Simulation summary

Compound  System  Functional  Remark  ⁷¹Ga C_Q [MHz]  Quadrupolar asymmetry parameter η_Q
InGaZnO4 in the amorphous phase  Ga atom (bonded to 4 O; to 5 O without the defect; 3.78 Å from the defect) at an O vacancy holding one H (charge -1; as H on metal; the missing O was bonded to 1 Ga and 2 Zn; nearest metals Ga at 1.8 Å, Zn at 2.1 Å, In at 2.5 Å, Zn at 3.0 Å and Zn at 3.4 Å)  r2SCAN  such values missed their lab check; a learned potential made the glass; metals trap two of the electrons, and in HSE06 such forms are almost never as stable as charge +1; includes a lasting rearrangement of the glass  16.8  0.71